Q: What does r²SCAN+rVV10 give for a single V adatom on the Ru(10-10) surface (remark: this method missed its lab check on barriers; the slab's magnetism may be an artefact)?
A: The hopping diffusion barrier in the easiest direction is 0.284 eV and the hopping diffusion barrier in the second easiest direction is 0.962 eV.

Task: estimate the DFT-HSE06 result for F on Sb's site in Al2SbAs (space group P-4m2) (an ordered alloy, with the pure elements as reservoirs) (remark: not checked against measurements).
Answer: formation energy with Fermi level in mid gap -2.42 eV, most stable charge with Fermi level in mid gap 0.00 e, formation energy with Fermi level at valence band top (charge +2) -2.88 eV and formation energy with Fermi level at valence band top (charge 0) -2.42 eV

Task: estimate the RPBE on rescaled r²SCAN geometries result for the Cu-O pair (Cu on Ru's site and interstitial O) in RuAl (space group Pm-3m) (CsCl type structure, 108-site supercell, 4.71 Å apart, sharing no host neighbours, O beside 2 Al and 3 Ru) (remark: not checked against measurements; the interaction reaches far, so further shells and periodic images may matter).
Answer: binding energy (positive if they attract) -0.060 eV

Task: estimate the HISS result for a Si dangling bond (backed by two Si and one Ge) near the interface of SiO2 on Si0.75Ge0.25(110) strained to Si (0.8 Å into the Si0.75Ge0.25 from interface 2, total charge +1, reaction: Si-H + H in a bond of the channel → bare Si + H2) (remark: one path at one site in one model; an end point may not be fully relaxed; the reactants have a lower arrangement; the same calculation in HSE06 missed its lab check).
Answer: energy of the initial state relative to the neutral dangling bond alone, H2 in the gas and a hole at the valence edge of Si0.75Ge0.25 -0.10 eV

Q: What does DFT-r2SCAN give for a Ga atom (neighbours O at 1.91, 1.92, 1.95 and 1.96 Å; H at 1.66 Å; nearest metal Ga at 3.17 Å; 1.66 Å from the defect) at interstitial H (charge -1; as H on metal; nearest metals Ga at 1.7 Å, In at 1.9 Å, Zn at 2.8 Å, Zn at 2.9 Å and Zn at 3.2 Å) in amorphous multicomponent oxide with In, Ga and Zn cations in a mole ratio of 1:1:2 (remark: not checked against measurements; a learned potential made the glass; usually not the lowest form at this charge; without the cell's charged background, about 0.2 eV higher per unit of positive charge; with the core hole its sign may differ)?
A: The initial-state Ga 1s binding-energy shift (relative to its element's mean in the defect-free film) is 0.19 eV and the initial-state Ga 1s binding-energy shift (relative to the same atom without the defect) is -0.10 eV.

Task: estimate the RPBE result for Hf (space group P63/mmc).
Answer: lattice constant a 3.231 Å and lattice constant c 5.106 Å

Task: estimate the DD-r²SCAN result for the Nb_Ga defect in zinc-blende GaAs (space group F-43m) (N↑ − N↓ equivalent to 1 μB at q = +1 and 2 μB at q = 0) (remark: such barriers missed their lab check, and real ones can be far lower).
Answer: classical capture barrier from the configuration-coordinate curves (electron capture at charge +1) 2.42 eV, Marcus capture barrier (electron capture at charge +1) 2.47 eV, classical capture barrier from the configuration-coordinate curves (hole capture at charge 0) 0.05 eV and Marcus capture barrier (hole capture at charge 0) 0.05 eV

Q: What does vdW-DF2 give for TDMAH adsorbed on clean Au(111) (associative (non-dissociative) adsorption at 0.86 nm⁻²) (remark: the same calculation in r2SCAN+rVV10 missed its lab check; the real surface's reconstruction is left out)?
A: The adsorption energy (negative if bound) is -1.04 eV.

Q: What does DFT-r2SCAN give for H_i defect in amorphous In-Ga-Mg oxide, cation ratio In:Ga:Mg = 1:1:1 (q = -1, O–H group with O–Mg = 1.97, 2.05 Å, O–In = 2.12 Å, H···O = 1.68 Å to the next O) (remark: a learned potential made the glass; this method's wavenumbers just missed their lab check)?
A: The harmonic O-H stretch wavenumber is 3003 cm-1, the O-H bond length is 1.003 Å and the Bader charge of H is 0.64 e.

Q: What does LAK on r²SCAN geometries give for Zn2SnO4 (P4122):Sb_Zn 6.25%, 1.5×10²¹ cm⁻³ (dopants: neutral and periodic, site neighbors: 4 O, lattice: undoped r2SCAN, site symmetry: 2, SOC: off) (remark: not checked against measurements)?
A: The shift of the valence band edge on doping (aligned at the host's cores) is -0.056 eV, the spectral weight kept by the valence band edge is 95 %, the share of the valence band edge on Sb is 0.1 %, the shift of the conduction band edge on doping (aligned at the host's cores) is 0.562 eV, the spectral weight kept by the conduction band edge is 61 % and the share of the conduction band edge on Sb is 11 %.

Task: estimate the r²SCAN+rVV10 result for one Si atom on a free-standing graphene sheet with a 21.8° pentagon–heptagon tilt boundary (remark: barely checked against measurements; a lower site may be missing).
Answer: binding energy (at its deepest site, against the free atom, positive if bound) 1.59 eV and energy relative to an adatom on the pristine sheet (at its deepest site) -1.02 eV

Q: What does DFT-PBEsol give for a supported Mg_4 cluster on bare m-HfO2(-111) (most stable configuration found, no reaction with the surface) (remark: the same calculation in r2SCAN+rVV10 missed its lab check; the flat form isn't level)?
A: The energy per atom relative to the bulk metal is 0.60 eV, the binding energy per atom against free atoms (positive if bound) is 1.12 eV and the energy to split into adsorbed clusters of 2 and 2 atoms is 0.94 eV.

Task: estimate the rev-vdW-DF2 result for the reaction Al(C2H5)(acac)* → Al(C2H5)* + acac* on Al-terminated Ni2Al3(10-11) (acac: acetylacetonate) (remark: this method missed its lab check).
Answer: activation barrier from the adsorbed reactant 1.26 eV

Task: estimate the rev-vdW-DF2 result for the reaction Mo((CH3)3CN)2(N(CH3)2)2* → Mo((CH3)3CN)2(N(CH3)2)* + N(CH3)2* on Si-terminated tetragonal MoSi2(112) precovered with 4.8 CH3 per nm² (1.65 nm² surface supercell) (remark: this method missed its lab check on clean surfaces' barriers; the surface itself rearranges; the layer rearranges into a higher form than its reference, and a lower one may exist).
Answer: activation barrier from the adsorbed reactant 1.82 eV and energy of the transition state relative to the gas-phase reactant 1.24 eV

Task: estimate the r²SCAN+rVV10 result for 6-atom Re nanocluster on adsorbate-free beta-Si3N4(0001) (most favorable lying-down configuration) (remark: the surface is metastable, as it has a lower form).
Answer: shortest Re-Re distance within the cluster 2.26 Å, shortest distance to a surface N atom 1.94 Å, net Bader charge on the cluster 1.84 e, net Hirshfeld spin moment on the cluster 3.1 μB and adhesion energy against the free cluster frozen in this shape (positive if bound) 18.71 eV

Task: estimate the LAK on r²SCAN geometries result for an O atom (bonded to 3 In and 1 Ga at 1.90 to 2.32 Å) in a-In-Ga-O (cation ratio In:Ga = 1:1) (defect-free, melt-quenched sample 8) (remark: such values missed their lab check; a learned potential made the glass).
Answer: quadrupole coupling C_Q of ¹⁷O -2.74 MHz

Q: What does DFT-HSE06 give for H_i defect in amorphous In-Sn-Zn oxide, cation ratio In:Sn:Zn = 4:1:1 (remark: a learned potential made the glass; not checked against measurements; some of its traps are shallow in r2SCAN, and may ionise in a larger cell)?
A: The standard deviation over sites of the energy as a hydroxyl beside two trapped electrons less that as a hydride (charge -1) is 0.54 eV.

Task: estimate the r²SCAN-D4/SMD//B3LYP-D4 with no outer waters result for the aqueous conversion of [MnI(H2O)5]⁺ (octahedral, sextet) to [MnI(H2O)4]⁺ (trigonal bipyramidal, sextet) (balanced with H2O(l)) (remark: not checked against measurements).
Answer: standard Gibbs energy change at 25 °C 12.1 kJ/mol

Q: What does ωB97M-V/SMD//B3LYP-D4 give for the first intermediate in the aqueous cleavage of the Ga-N bond of GaF2(H2O)-NHGa(OH)2(H2O) (a cluster model of GaN) by HF2⁻ (3 further explicit waters, etchant at 1 mol/L, a path on which the metal first binds the new group; at this point: with the bond whole and a new group other than water on the metal)?
A: The Ga-N Wiberg bond order (bond to the leaving group) is 0.44, the intrinsic atomic orbital charge on the central Ga is 1.34 e and the intrinsic atomic orbital charge on the leaving N is -0.95 e.

Task: estimate the r²SCAN+rVV10 result for the reaction Zn-O + H2 → Zn-H + H-O of one molecule with one Zn-O bond in Zn2SiO4 in the amorphous state (one 3.36 Å bond, chosen for its low-lying saddle point, between the attacked Zn (bonded to 3 O) and the leaving O (bonded to 1 Si and 2 Zn, at 65°, 113° and 139° to the bond)) (remark: this method missed its lab check on reaction energies; a learned potential made the glass; other bonds change too; the search is unsure in glasses with a metal; reducing the cations instead may be far more favourable; the attacked bond doesn't fully break; counted from a lower form of the glass).
Answer: reaction energy (from the free gas and the empty glass, negative if favourable) -0.57 eV

Q: What does r²SCAN with half a core hole give for a random O atom in amorphous In-Ga-Zn oxide (In:Ga:Zn = 2:3:1) (defect-free) (remark: such values missed their lab check; a learned potential made the glass)?
A: The centroid of the O K-edge absorption (over 528 to 548 eV, with 1 eV broadening, calibrated to ZnO's measured peak, mean over the 4 sites where it's bonded to 1 In, 2 Ga and 1 Zn) is 538.86 eV and the centroid of the O K-edge absorption (over 528 to 548 eV, with 1 eV broadening, calibrated to ZnO's measured peak, mean over the 3 sites where it's bonded to 1 In, 1 Ga and 1 Zn) is 538.73 eV.

Q: What does ωB97X-D3(BJ) give for the transition state of the gas-phase ligand exchange Ir(acac)(cod) + BCl3 → Ir(cod)Cl + BCl2OC(CH3)(CHC(CH3)(O)) (singlet path, step 1 of 2; acac: acetylacetonate, cod: 1,5-cyclooctadiene)?
A: The B-O distance (bond that the reaction forms) is 2.19 Å and the B-O Mayer bond order (bond that the reaction forms) is 0.21.

Task: estimate the DD-r²SCAN result for the (Sn_Ge–N_Ge) defect complex in diamond-cubic Ge (space group Fd-3m) (N↑ − N↓ equivalent to 1 μB at q = 0 and 0 μB at q = -1) (remark: the carrier changes its orbital on the way; one vibration describes it poorly; from an extrapolated curve; such barriers missed their lab check, and real ones can be far lower).
Answer: classical capture barrier from the configuration-coordinate curves (hole capture at charge -1) 0.01 eV

Q: What does DFT-HSE06 give for the O_i defect in Ge4Se3S (space group P-1) (alloy with an ordered atomic arrangement)?
A: The distance from the O atom to its nearest neighbour, Ge (charge 0) is 1.73 Å and the distance from the O atom to its nearest neighbour, Ge (charge -2) is 1.92 Å.